Calculated properties

## conversion of adsorbed HCHO to adsorbed CH$_2$ plus adsorbed oxygen on Ru(0001) covered beforehand by 1.3 hfac per nm², 1.59 nm² cell, hfac: hexafluoroacetylacetonate
r2SCAN+rVV10//rev-vdW-DF2 results
remark: the same calculation in rev-vdW-DF2 missed its lab check on clean surfaces' barriers; the clean surface's cell may differ in width
ΔE$_{TS}$ relative to the clean surface (gas-phase reference for both): -0.02 eV

## aqueous cleavage of the Si-O bond of Si(OH)3-OB(OH)3⁻ (a cluster model of borosilicate glass) by water (helped by NH3), 3 added explicit waters, c(etchant) = 1 mol/L, along the associative path
r2SCAN-D4/SMD//B3LYP-D4 results
remark: this method missed its lab check; in ωB97M-V/SMD it lies below a neighboring minimum, so is no barrier from that side
Gibbs free energy of the second transition state (H transfer) relative to the separated reactants at 25 °C: 40.6 kJ/mol

## amorphous indium gallium oxide with an atomic In:Ga ratio of 1:5, O atom (bonded to 3 Ga; 2.94 Å from the defect) at an O vacancy (charge 0; the missing O was bonded to 1 In and 2 Ga; nearest metals Ga at 1.6 Å, Ga at 2.1 Å, In at 2.2 Å, Ga at 3.0 Å and Ga at 3.3 Å)
r²SCAN results
remark: not checked against measurements; a learned potential made the glass; with the core hole its sign may differ
O 1s binding energy shift without final-state effects, relative to the O average in the defect-free film: 0.15 eV
O 1s binding energy shift in the initial-state approximation, relative to the same atom without the defect: 0.08 eV

## Al(CH$_3$)$_3$* dissociation to Al(CH$_3$)$_2$* + CH$_3$* on Rh(111) with 1.9 acac/nm² preadsorbed, 1.57 nm² cell, acac: acetylacetonate
optB88-vdW//rev-vdW-DF2 results
remark: the same calculation in rev-vdW-DF2 missed its lab check on clean surfaces' barriers; an adsorbed state may be short-lived
intrinsic activation energy of the surface step, from the adsorbed reactant: 0.06 eV

## amorphous Ga-Zn oxide (Ga:Zn = 5:1), Ga atom (with a share of the trapped electrons; neighbours O at 1.84, 1.94 and 2.00 Å; nearest metal Ga at 2.46 Å; 1.52 Å from the defect) at an O vacancy (charge 0; the missing O was bonded to 3 Ga; nearest metals Ga at 1.5 Å, Ga at 1.6 Å, Ga at 2.1 Å, Ga at 3.6 Å and Ga at 3.7 Å)
LAK on r2SCAN geometries results
remark: such values missed their lab check; a learned potential made the glass
⁷¹Ga C_Q: -38.1 MHz
EFG tensor asymmetry: 0.48

## ordered Mg$_{0.125}$Zn$_{0.875}$Se (F-43m, cubic), Cl interstitial, alloy with an ordered atomic arrangement
HSE06 results
remark: a lower state may be missing; the host's gap may be too narrow; this method missed its lab check
(+1/-1) defect level above the top of the valence band: 1.40 eV
(+1/-1) defect level below the bottom of the conduction band: 1.10 eV

## GaMe3 adsorbed on amorphous Ta2O5 with 4.7 OH per nm², coverage 0.79 per nm², intact
HSE06-D3//r2SCAN+rVV10 results
remark: not checked against measurements; one small patch, and a learned potential made the glass; the surface is metastable, as it has a lower form
adsorption energy E$_{ads}$ (negative = exothermic): -1.32 eV

## clean ZrN(100), ordered monolayer of the carboxylic acid C9H18O2 (R-COOH → RCOO* + ½ H2, R = octyl), surface density 3.82 molecules per nm², 2 in each cell
r2SCAN+rVV10 on rev-vdW-DF2 geometries results
remark: not checked against measurements
average reaction energy per adsorbate (uncoated surface and gas as reference, negative = favourable): -3.75 eV
work function Φ of the uncoated substrate: 2.28 eV

## a single Zn adatom on TiN(111), with a full layer of NH in the places of the next N
r2SCAN+rVV10 results
remark: an idealized termination
d$_{min}$(adatom–H) at the saddle point of the lowest-energy hopping path: 2.52 Å
saddle-point height over the outermost atom of the clean surface, lowest-energy hopping path: 1.95 Å
QTAIM (Bader) charge at the saddle point of the lowest-barrier hop: 0.03 e
Hirshfeld spin moment (absolute value) of the diffusing adatom at the top of the lowest hopping barrier: 0.00 μ_B

## HfO$_2$/SiO$_2$/(110) Si heterostructure, O atom (bonded to 3 Hf at 2.03 to 2.29 Å; 2.4 Å from the defect's centre; 3.2 Å into the amorphous HfO2 from the SiO2/HfO2 interface nearest the channel's upper face) at an O vacancy (charge 0; 2.9 Å into the amorphous HfO2 from the SiO2/HfO2 interface nearest the channel's upper face) in a stack
PBEsol ΔSCF on HSE06 geometries results
remark: atoms' shifts narrowly missed their lab check; one small model of the interface; includes this model's interface dipole; not converged with the cell's size
O 1s core-level shift (CLS) referenced to the mean binding energy within the a-SiO$_2$ on the channel's upper side in the absence of the defect: -1.57 eV
ΔE$_{IS}$(O 1s) relative to the mean line in defect-free amorphous SiO$_2$ on the channel's upper face: -0.20 eV

## bare m-ZrO$_2$(-111), band of the antisymmetric Zr-O stretch of O bonded to Hf and three Zr (mixed with the Zr-O stretch of O bonded to Hf and two Zr; one mode per cell) at the reacting site after the step HfCl3* → HfCl2* + Cl* (earlier: HfCl4 dissociates at its bond to Cl), lateral cell size 1.3 nm²
r2SCAN+rVV10 results
remark: such values missed their lab check in r2SCAN+rVV10; the product may have lower forms; less sure, as it couples to atoms that were held
harmonic frequency ω: 535 cm-1

## 2H-MoS$_2$ (P6$_3$/mmc, hexagonal), C-for-S substitution neighboring a Cl-for-S substitution, 2H polytype, at the measured lattice, charge +1, atom: Mo with 1 C at 2.01 Å, 4 S at 2.40 to 2.41 Å and 1 Cl at 2.52 Å, 2.0 Å from the defect
r2SCAN ΔSCF results
remark: such values missed their lab check, which had only other elements
Mo 3d binding energy shift with respect to the pristine bulk: 0.37 eV
initial-state component of the molybdenum 3d XPS chemical shift, referenced to the defect-free host: 0.38 eV
screening contribution to the Mo 3d binding-energy shift with respect to the pristine crystal: -0.01 eV

## ordered Ga$_{0.75}$Al$_{0.25}$P (P-43m, cubic), Na interstitial, ordered compound, μ$_i$ set to the pure elements
HSE06 results
remark: a lower state may be missing; not checked against measurements
defect formation enthalpy with the Fermi energy at midgap: 1.35 eV
q minimizing the formation energy E$_f$(q) at E$_F$ = E$_g$/2 above the VBM: 1 e
formation energy at the VBM for charge state +1: 0.20 eV

## ordered In$_{0.25}$Al$_{0.75}$As (P-43m, cubic), Re-for-In substitution, alloy with an ordered atomic arrangement
DD-RSH-CAM results
shortest Re–As separation, defect charge +2: 2.41 Å
distance of the Re atom from the lattice site, charge +2: 0.02 Å
shortest Re–As separation, defect charge +1: 2.41 Å
distance of the Re atom from the lattice site, charge +1: 0.02 Å
shortest Re–As separation, defect charge 0: 2.41 Å
distance of the Re atom from the lattice site, charge 0: 0.02 Å

## amorphous indium zinc oxide with an atomic In:Zn ratio of 1:3, O atom (bonded to 4 Zn; 3.74 Å from the defect) at an O vacancy holding one H (charge +1; as H on metal; the missing O was bonded to 1 In and 3 Zn; nearest metals In at 1.8 Å, Zn at 2.1 Å, Zn at 2.2 Å, Zn at 2.2 Å and In at 3.3 Å)
LAK on r2SCAN geometries results
remark: such values missed their lab check; a learned potential made the glass; the sign means little, as η is near 1
¹⁷O C_Q: -1.12 MHz

## hydroxylated α-cristobalite SiO$_2$(101) (single silanols, 4.9 OH/nm²), band of the rock of CH3 bonded to Si (mixed with the antisymmetric Si-C stretch of CH3 bonded to Si; the 2nd highest in wavenumber of 3 such; 2 modes per cell) at the reacting site before the step O-SiMe3* + SiCl4 → O-SiCl3* + SiMe3Cl (earlier: SiMe3(NMe2) binds at O-H and loses NMe2 as HNMe2), lateral cell size 1.6 nm²
PBEsol results
remark: such values missed their lab check in r2SCAN+rVV10
intensity-weighted ⟨ν̃_harm⟩: 740 cm-1